## AmO₂ (#141)
WC results
largest spin moment on one atom: 4.956 μB

## EuAuBi (#194)
HSE06 results
density of states within about 0.2 eV of the Fermi level: 0.054 states/eV per atom
spin polarisation near the Fermi level: 68.58 %
largest spin moment on one atom: 6.721 μB

## RhSn2 (Fddd)
PBEsol results
density of states within about 0.4 eV of the Fermi level: 0.447 states/eV per atom

## LiAg2NbSe4 (P-42m)
r²SCAN results
formation energy: -0.7 eV per atom

## Zr₂HfPdSi₄ (#6), +1.2% uniaxial strain along [100]
r²SCAN results
longest distance from Zr to its first shell of neighbours: 3.081 Å
mean transverse strain: -0.485 %

## CaB₂Se₄ (#66)
MS-PBEl results
electron effective mass: 0.54 electron masses

## Ir₇RhNi₂ (#156), -1.5% uniaxial strain along [0001]
r²SCAN results
remark: doubtful: the average over energy may be far from the value at the Fermi level itself, and can even change the other way
density of states within about 0.2 eV of the Fermi level: 1.274 states/eV per atom

## TaAu (#123)
LDA results
formation energy: -0.1 eV per atom

## La₄Y₂Ge₃Se₃ (#12)
PET-OMat-S (machine-learned potential) results
formation energy: -1.4 eV per atom

## FrNa₂Ag₃Sb₂ (#166)
r²SCAN results
remark: doubtful: it relaxed to a cell whose proportions differ from the given one's by over 8%
formation energy: -0.4 eV per atom

## C7H7Cl2CuN7 (P-1)
r2SCAN+D3(BJ) results
largest spin moment on one atom: 0.613 μB

## Hf4C2AsS (P-6m2), -1% uniaxial strain along [0001]
r²SCAN results
density of states within about 0.2 eV of the Fermi level: 0.333 states/eV per atom
energy relative to the unstrained cell: 1.294 meV/atom
uniaxial stress, positive in tension: -2.879 GPa

## Sr₂Rh₃Pt (#166), at 2.5 GPa
PBEsol results
volume: 18 Å³ per atom

## SrLuCuS2Se (Cmcm)
PBEsol results
electron effective mass: 0.66 electron masses

## MnCo₃Pt₂Ni₂ (#115)
PET-OMat-S (machine-learned potential) results
lowest optical phonon at the zone centre (negative if imaginary): 93.36 cm⁻¹

## Fe2IrZn (Cmmm), spins 120° spiral
LDA results
magnetic moment: 0.0 μB per atom

## Al₄B₃As₇ (#160)
PBEsol results
electron effective mass: 0.12 electron masses

## BaSiCl6 (Fm-3m)
PBEsol results
remark: without LO-TO splitting
highest zone-center phonon: 386 cm⁻¹

## WAs (#129)
PBEsol results
bulk modulus: 204 GPa

## CaCu₃SiGe₃O₁₂ (#148)
PBE0 results
largest spin moment on one atom: 0.731 μB

## VS₂H (#160), +2% uniaxial strain along [1-100]
r2SCAN+D3(BJ) results
volume: 13 Å³ per atom

## H₄FeO₂Br₂ (#12), spins up-down-up-down
WC results
calculated band gap: 0.0 eV

## ZrTa₂Ti₃Sn₃ (#38)
HSE06 results
volume: 19 Å³ per atom

## ScZrBi (#139), -3% biaxial strain in the (110) plane
PBEsol results
density of states within about 0.2 eV of the Fermi level: 0.973 states/eV per atom
energy relative to the unstrained cell: 26.58 meV/atom
mean in-plane stress, positive in tension: -6.386 GPa